Calculated properties

rhombohedral Hf₄C₃S [R3̄m, #166], neutral hafnium-site vacancy (VHf) (3-fold site), 32-atom cell | HISS | density of states within about 0.4 eV of the Fermi level: 0.099 states/eV per atom
hexagonal TaNiGe [P6̄2m, #189], neutral antisite nickel on the tantalum sublattice (NiTa), 27-atom cell | vdW-DF3-opt2 | density of states within about 0.4 eV of the Fermi level: 0.674 states/eV per atom
cubic LaScGa₂ [Fm3̄m, #225] | HSE06 | density of states within about 0.4 eV of the Fermi level: 0.389 states/eV per atom
cubic CuGa₄AlO₈ [F4̄3m, #216], neutral oxygen-site vacancy (VO) (next to 1 Al and 3 Ga), 28-atom cell | HSE06 | density of states within about 0.4 eV of the Fermi level: 0.002 states/eV per atom
tetragonal Sr₈Pd₅Au [I4̄, #82], neutral antisite gold on the palladium sublattice (AuPd) (site 2 of 2), 28-atom cell | r2SCAN | density of states within about 0.4 eV of the Fermi level: 0.484 states/eV per atom
HfZr2TaSe8 [C2/m] | r2SCAN+D3(BJ)-ATM | density of states within about 0.4 eV of the Fermi level: 0.292 states/eV per atom
Y2FeC4 [Ibam], neutral C vacancy (6-fold site), 28-atom cell | r2SCAN | density of states within about 0.4 eV of the Fermi level: 0.326 states/eV per atom
Pt6Al5In3Si [R3] | r2SCAN | density of states within about 0.4 eV of the Fermi level: 0.179 states/eV per atom | shear modulus (Hill average): 65.12 GPa | Young's modulus (Hill average): 171.5 GPa | energy of mixing from Pt6In8Si and Pt6Al8Si in the R-3 structure: 59.87 meV/atom | Poisson's ratio (Hill average): 0.317 | longitudinal speed of sound in a polycrystal: 4.738 km/s
Nb2AlC MAX phase [P63/mmc], Cd substituting for Al, 25% Cd | PBEsol+SOC | density of states within about 0.4 eV of the Fermi level: 0.418 states/eV per atom
monoclinic HfTi₄NbN₆ [Pm, #6], neutral boron interstitial (Bᵢ), 24-atom cell | r2SCAN+SOC | density of states within about 0.4 eV of the Fermi level: 0.387 states/eV per atom
hexagonal TiMo₃N₄ [P6₃/mmc, #194] | HSE06 | density of states within about 0.4 eV of the Fermi level: 0.381 states/eV per atom
tetragonal In₂AlTe₄ [I4̄2m, #121], neutral tellurium-site vacancy (VTe), 28-atom cell | PBEsol (remark: doubtful: it relaxed to a cell whose proportions differ from the given one's by over 8%) | density of states within about 0.4 eV of the Fermi level: 0.240 states/eV per atom